Simulation summary

* CuZn2AlTe4 [I-42m]: a model fitted to full electron-phonon transport (PBEsol, on bands fitted to HSE06's) n-type PF_max (averaged over directions, model fitted to full electron-phonon matrix elements) 9.6 μW/(cm K²)
* Cu2 Ge1 Se1 Te2 [#9]: DFT (r2SCAN) shear modulus μ 25 GPa, modulus of elasticity in tension 66 GPa
* As4 Co3 Cr1 [#6], (011) slab: DFT (r2SCAN) surface energy γ 1.1 J m-2
* Cu2ZnSiSe3S [P1]: r²SCAN+rVV10 atomic volume 20 Å^3/atom
* Ca3 O4 Sr1 [#65], temperature: 600: DFT (r2SCAN) r2SCAN Boltzmann-transport lattice thermal conductivity κ_l along the best-conducting direction at 600 K 4.80 W/m-K, mean κ_lat at 600 K with no phonon–isotope scattering (r2SCAN phonon BTE) 4.38 W/m-K, four-phonon (4ph) share of scattering among the phonons responsible for heat transport at 600 K from the Peierls–Boltzmann equation in r2SCAN 15.2 %, phonon MFP at 50% of cumulative κ_L at 600 K from the Boltzmann transport equation with r2SCAN 18.1 nm, aa component of the lattice thermal conductivity tensor at 600 K (BTE with r2SCAN force constants) 3.93 W/m-K, b-axis κ_l at T = 600 K obtained by solving the BTE with the r²SCAN functional 4.39 W/m-K
* O12 Ti6 V1 [#1]: r²SCAN+U maximum magnetic moment on an individual atom 1.49 μB, net magnetization 0.30 T, lowest energy among non-FM spin configurations, referenced to FM 5 meV per magnetic atom
* Ni3 Ru1 Si4 [#6], (011) slab, NM calculation: DFT (r2SCAN) surface energy γ 1.8 J m-2
* B2 Rh5 Sc2 V1 [#127]: DFT (r2SCAN) theoretical band gap 0.0 eV
* Sn2 Te3 [#62], (001) slab: DFT (r2SCAN) surface energy γ 0.1 J m-2
* ScGaTe3 [Cmc21], (010) surface: r²SCAN+rVV10 ionization potential (IP) 5.3 eV
* Cu2 In1 La2 [#127]: DFT (r2SCAN) middle principal plasma frequency normalised by the highest 0.77, solar absorptance of a flat surface 42 %, daylight transmittance at a film thickness of 10 nm 28 %, plasmonic figure of merit −ε′/ε″ at 633 nm 0.07, optical reflectance for 633 nm light 52 %, reflectance difference between polarizations at 633 nm 6 points
* Zn2MoO4(SeO3) [P21]: hybrid DFT (HSE06) E_form -1.5 eV/atom